First-principles data

* SiO2(101) (α-cristobalite, 4.9 single silanols/nm²), band of the O-H stretch of OH bonded to Hf and Si (one mode per cell) at the reacting site before the step O-Hf(NEtMe)(OH)2* + H2O → O-Hf(OH)3* + HNEtMe (earlier: Hf(NEtMe)4 binds at O-H and loses NEtMe as HNEtMe, then H2O replaces the grafted group's NEtMe with OH, releasing HNEtMe (twice)), 1.6 nm² supercell: rev-vdW-DF2 (remark: such values missed their lab check in r2SCAN+rVV10) ω_harm 3593 cm⁻¹
* HfO2 in Pca21, Sc on Hf's site next to Si on Hf's site, charge -1, C1 symmetry, local vibrational mode: the 2nd highest of 2, mainly a stretch of O-Si: DFT-r2SCAN (remark: its lab check passed, but had no case like this; the structure may be metastable in r2SCAN; may lie within the host's longitudinal optical band) harmonic vibrational wavenumber 829 cm⁻¹, wavenumber ν̃ in the harmonic approximation (Si-30 replacing Si-28 on the defect's Si site) 826 cm⁻¹, harmonic wavenumber after ¹⁶O → ¹⁸O isotopic substitution of one oxygen atom 1.67 Å from the defect's silicon 802 cm⁻¹
* amorphous InGaZnO4 with a surface OH density of 6.9 nm⁻², band of the umbrella of CH3 bonded to Si (3 modes per cell) at the reacting site after the step O-H* + SiMe3(NMe2) → O-SiMe3* + HNMe2, 1.2 nm² supercell: DFT-PBEsol (remark: such values missed their lab check in r2SCAN+rVV10; one small patch, and a learned potential made the glass; the product may have lower forms) harmonic freq. (intensity-weighted avg.) 1199 cm⁻¹
* β-Si3N4(0001) with 6.0 NH2/nm² and 6.0 NH/nm², band of the antisymmetric deformation of CH3 bonded to N (mixed with the antisymmetric deformation of CH3 bonded to C; scissor of CH2 bonded to C and N; 5 modes per cell) at the reacting site before the step N-Hf(NH2)(NEtMe)2* + NH3 → N-Hf(NH2)2(NEtMe)* + HNEtMe (earlier: Hf(NEtMe)4 binds at N-H and loses NEtMe as HNEtMe, then NH3 replaces the grafted group's NEtMe with NH2, releasing HNEtMe), 1.5 nm² supercell: DFT-PBEsol (remark: such values missed their lab check in r2SCAN+rVV10) harmonic freq. (intensity-weighted avg.) 1416 cm⁻¹